Formula, Space group, System, Method, Remark, Workfunction [eV]
orthorhombic Ru2Co3 intermetallic, "Immm, orthorhombic", "(001) surface, slab thickness = 12.6 Å", DFT-HSE06, "doubtful: the run may have ended in a false, metastable or unconverged electronic or spin state", 4.0
hexagonal Ti4C2PSe (11-20) surface, "P-6m2, hexagonal", slab thickness = 4.8 Å, SOGGA, -, 4.2
cubic Y2IrNi intermetallic, "Fm-3m, cubic", "(110) surface, slab thickness = 4.8 Å", DFT-PBEsol, -, 3.0
CaY2Ru, -, "(110) film, about 10 Å thick (on the ordered crystal's own axes), with Mg for the outermost Ca", vdW-DF3-opt1, -, 3.5
ScGaAl intermetallic, -, "film with its surfaces parallel to the (001) planes, about 8 Å thick, orientation given in the ordered crystal's axes, with indium in place of the outermost gallium", PBEsol+SOC, -, 3.7
monoclinic Sc6SbSe5 (010) surface, "C2/m, monoclinic", slab thickness = 11.6 Å, DFT-PBEsol, -, 3.2
monoclinic Sc3SbSe2 (010) surface, "C2/c, monoclinic", slab thickness = 5.9 Å, DFT-PBEsol, -, 3.9
tetragonal Ti3Mo2Al intermetallic, "P4/mmm, tetragonal", "(110) surface, slab thickness = 9.1 Å", optB88-vdW, -, 4.3
TaWS4, Pmmn, "sheet, 1 layer", r²SCAN+D3(BJ), -, 6.0
rhombohedral Ti3Rh4Au intermetallic, "R-3m, rhombohedral", "(10-10) surface, slab thickness = 5.0 Å", DFT-HSE06, -, 4.1
orthorhombic CoPt2Cu4 intermetallic, "Immm, orthorhombic", "(100) surface, slab thickness = 5.3 Å", WC, -, 4.7
niobium germanide (NbGe), -, "film with its surfaces parallel to the (001) planes, approx. thickness 10 Å, Ti instead of the outermost Nb", DFT-r2SCAN, -, 4.0
manganese phosphide (Mn3P), -, "film with its surfaces parallel to the (001) planes, ca. 9 Å thick", DFT-PBEsol, not the ground state; doubtful, 4.5
monoclinic PtAg3 intermetallic, "C2/m, monoclinic", "(010) surface, slab thickness = 5.7 Å", BEEF-vdW, -, 4.6
trigonal TiNb3C2P2 (11-20) surface, "P3m1, trigonal", slab thickness = 8.1 Å, DFT-HSE06, -, 4.0
tetragonal Nb5Cu intermetallic, "P4/mmm, tetragonal", "(110) surface, slab thickness = 7.0 Å", DFT-r2SCAN, -, 4.5
HfTiNbN3, P3m1, "(11-20) surface, 9.3 Å film", r²SCAN+SOC, -, 3.1
rhombohedral Co4ZnGa3 intermetallic, "R-3m, rhombohedral", "(10-10) surface, slab thickness = 4.6 Å", DFT-HSE06, doubtful, 4.2
tetragonal NbAu2Zn3 intermetallic, "P4/mmm, tetragonal", "(101) surface, slab thickness = 11.1 Å", SOGGA, -, 4.7
tetragonal U2Co2Sn intermetallic, "P4/mbm, tetragonal", "(100) surface, slab thickness = 3.6 Å", DFT-r2SCAN, doubtful, 2.9
tetragonal TaIrNiZn intermetallic, "I-4m2, tetragonal", "(100) surface, slab thickness = 3.9 Å", DFT-PBEsol, -, 4.4
tetragonal SrLa4Pt4 intermetallic, "I4/m, tetragonal", "(100) surface, slab thickness = 14.3 Å", DFT-PBEsol, -, 3.1
NbW2Mo, Immm, "(010) surface, 4.5 Å film", DFT-r2SCAN, -, 4.5
Ta2Nb3Ru, Cmmm, "(010) surface, 13.6 Å film", DFT-r2SCAN, -, 4.4